Computed values

Within r2SCAN+rVV10, Zr3Te(100) [I-4] deposited on MgO(100) [Fm-3m] (remark: this method failed a lab check: work of separation) is found to have a work of separation of 0.94 J/m².